DFT results

CrCoP (Pnma), (001) surface, 9.9 Å film
functional: PET-OMat-S (machine-learned potential)
surface formation energy: 2.24 J m-2

Al3Np (No. 221), zirconium-for-neptunium substitution (ZrNp), substituted fraction x = 1/8
functional: r2SCAN
remark: not the ground state
near-Fermi-level density of states (DOS, window half-width ≈ 0.4 eV): 0.829 states/eV per atom
spin polarization near EF: 50.03 %
net spin magnetisation per cell: 26.58 Bohr magnetons
largest on-site spin moment: 3.428 Bohr magnetons

PdLaSi (No. 109)
functional: r²SCAN+D3(BJ)-ATM
near-Fermi-level density of states (DOS, window half-width ≈ 0.2 eV): 0.554 states/eV per atom

TiLa2N2S2 (No. 139)
functional: HSE06
cell volume per atom: 17.4 Å^3/atom

CuCsS (No. 63), neutral antisite sulfur on the copper sublattice (SCu), supercell of 36 atoms
functional: r²SCAN+D4
theoretical HOMO-LUMO gap: 0.000 eV

Zn8LaMg4 (No. 12), cadmium-for-magnesium substitution (CdMg), substituted fraction x = 1/8
functional: PBEsol
ΔE_sub: -0.01 eV

SnFe2Ta (No. 225)
functional: PBEsol+DMFT
remark: not the ground state
largest screened d-shell local moment in the paramagnetic phase: 0.824 Bohr magnetons
maximum instantaneous local moment of a d shell: 1.849 Bohr magnetons

Ge8SnSi (No. 8)
functional: GFN1-xTB (tight binding)
GH: 32.52 GPa
aggregate Young's modulus Y (VRH): 84.51 GPa
ω_max(Γ) of the simulation cell: 320.9 cm-1
ΔH_mix relative to Ge4Si (C2/m) and Ge4Sn (C2/m): 2.898 meV/atom
Hill-averaged Poisson ratio: 0.299
empirical-model Hv: 4.911 GPa

BaTaSe3 (P63/mmc), Sr substituting for Ba, 1 in 6
functional: HSE06
remark: doubtful: it includes the strain energy of another functional's geometry
ΔE_sub: 0.49 eV

Co6AgCu (C2/m), neutral Ag vacancy, 32-atom cell
functional: BEEF-vdW
near-Fermi-level density of states (DOS, window half-width ≈ 0.4 eV): 1.179 states/eV per atom
spin polarization near EF: -74.63 %
net spin magnetisation per cell: 40.68 Bohr magnetons
largest on-site spin moment: 1.754 Bohr magnetons

ZnNbTi2 (No. 123), neutral vacancy on the niobium sublattice (VNb), 32 atoms per supercell, pure elements as reference
functional: LDA
remark: doubtful: it includes the strain energy of another functional's geometry
ΔEf: 2.50 eV

Ag3Au4Pd, film with its surfaces parallel to the (100) planes, thickness ≈ 10 Å, indexed as {110} in the underlying tetragonal cell, Cu substituted for the outermost Ag
functional: HISS
near-Fermi-level density of states (DOS, window half-width ≈ 0.2 eV): 0.197 states/eV per atom

CsYLuBr7 (Amm2)
functional: HSE06
effective mass of electrons: 0.86 m₀

MgAu14Cu (P4/mmm)
functional: LDA
near-Fermi-level density of states (DOS, window half-width ≈ 0.4 eV): 0.290 states/eV per atom

La2Ni2Pd4B (I4/mmm)
functional: r2SCAN
cell volume per atom: 16.5 Å^3/atom

MoKPO5Cl(100) slab (No. 129), thickness t = 9.7 Å
functional: HSE06
magnetic moment: 0.11 μB per atom

BeCdZn2S4 (Cm), neutral Be vacancy (site 2 of 2), 32-atom cell, from the pure elements
functional: PET-OMat-S (machine-learned potential)
ΔEf: 3.13 eV

MnCa2Br6, neutral vacancy on the bromine sublattice (VBr) (next to 3 Ca) in a sheet, supercell of 27 atoms
functional: MS1
remark: doubtful
CBM depth below vacuum: 3.05 eV

Cu2Sb-type MnAlGe (P4/nmm), Sn substituting for Ge, 1 in 8
functional: PBEsol
near-Fermi-level density of states (DOS, window half-width ≈ 0.4 eV): 0.544 states/eV per atom
spin polarization near EF: -37.85 %
net spin magnetisation per cell: 14.01 Bohr magnetons
largest on-site spin moment: 1.866 Bohr magnetons

AlIr2Pt3 (No. 65)
functional: r2SCAN
heat of formation: -0.28 eV atom⁻¹

NiRu5Nb4(100) slab (No. 12), thickness t = 13.4 Å
functional: r2SCAN
mean distance to the closest neighbouring atom: 2.578 angstrom
vertical distance between the film's topmost and bottommost nuclei: 12.02 angstrom
shortest interatomic distance d_min: 2.521 angstrom

SnInAu(110) slab (No. 216), thickness t = 7.0 Å
functional: r²SCAN+SOC
vacuum work function: 4.38 eV

Zn2Sc (No. 194), neutral antisite scandium on the zinc sublattice (ScZn) (12-fold site), 36-atom host supercell, Zn-rich regime
functional: SevenNet-l3i5 (machine-learned potential)
ΔEf: 1.49 eV

IrRh2Zn (I-4m2), (100) surface, 3.8 Å film
functional: r2SCAN
mean distance to the closest neighbouring atom: 2.529 angstrom
vertical distance between the film's topmost and bottommost nuclei: 2.496 angstrom
shortest interatomic distance d_min: 2.460 angstrom

VMo2Se6 (No. 8)
functional: HSE06
magnetic moment: 0.11 μB per atom

TiCrIrZn (F-43m), (110) surface, 4.3 Å film
functional: LDA
magnetic moment: 0.78 μB per atom

NiPd2Te4(110) slab (No. 12), thickness t = 7.6 Å
functional: MS0
near-Fermi-level density of states (DOS, window half-width ≈ 0.2 eV): 0.453 states/eV per atom

LiAlS2 (I-42d)
functional: WC
C44: 32.16 GPa
Hill-averaged Poisson ratio: 0.315
longitudinal sound speed in the polycrystalline material: 5.988 km s⁻¹
transverse acoustic velocity vT in polycrystalline form: 3.113 km s⁻¹
elastic-constant Debye temperature TD: 382.9 K

VTi4N4 (No. 87)
functional: TM
near-Fermi-level density of states (DOS, window half-width ≈ 0.2 eV): 0.454 states/eV per atom

In4P3As(11-20) slab (No. 156), thickness t = 6.3 Å
functional: HISS
theoretical minimum direct energy gap: 2.105 eV

Ge2Si2C(010) slab (No. 8), thickness t = 5.4 Å
functional: PBEsol
surface formation energy: 1.37 J m-2

CoNbGe (No. 216)
functional: PBEsol
GH: 105.3 GPa
aggregate Young's modulus Y (VRH): 268.3 GPa
C11: 339.1 GPa
C12: 127.0 GPa
C44: 104.8 GPa